compound	symmetry	functional	remark	ΔE_mix vs. P-6m2 Cs4RbKAs2 and P-6m2 Cs4RbNaAs2 [meV atom⁻¹]
NaKRb2Cs8As4	Imm2	r²SCAN	doubtful: it includes the strain energy of another functional's geometry	-0.791